Within HSE06, monoclinic Sr2SnH8 (strontium tin hydride) (space group C2/m) is found to have an onset of the high-absorption region (α ≥ 10/μm) of 4.415 eV, a reflectance (589 nm) of 10.28 %, a refractive index n (λ = 589 nm) of 1.944, an extinction coefficient κ (λ = 589 nm) of 0.000, a refractive index n (λ = 193 nm) of 2.311 and an extinction coefficient κ (λ = 193 nm) of 1.176. rhombohedral Pb2CaB6O12 (space group R-3) was studied in r2SCANh, where its onset of the high-absorption region (α ≥ 10/μm) equals 6.398 eV, its reflectance (589 nm) equals 7.849 %, its refractive index n (λ = 589 nm) equals 1.778, its extinction coefficient κ (λ = 589 nm) equals 0.000, its refractive index n (λ = 193 nm) equals 2.473 and its extinction coefficient κ (λ = 193 nm) equals 0.164. hexagonal LaF3 (lanthanum fluoride) (space group P63/mmc) was studied in TASK, where its onset of the high-absorption region (α ≥ 10/μm) equals 8.171 eV, its reflectance (589 nm) equals 4.910 %, its refractive index n (λ = 589 nm) equals 1.569, its extinction coefficient κ (λ = 589 nm) equals 0.000, its refractive index n (λ = 193 nm) equals 1.695 and its extinction coefficient κ (λ = 193 nm) equals 0.000. As measured, LaF3 (P-3c1) has a refractive index of 1.613 (at 435 nm). orthorhombic BaCu2Se2 (biaxially strained by +1.5% in the (001) plane) was studied in M06-HF, where its onset of the high-absorption region (α ≥ 10/μm) equals 7.326 eV, its reflectance (589 nm) equals 13.13 %, its refractive index n (λ = 589 nm) equals 2.137, its extinction coefficient κ (λ = 589 nm) equals 0.000, its refractive index n (λ = 193 nm) equals 2.553 and its extinction coefficient κ (λ = 193 nm) equals 0.000.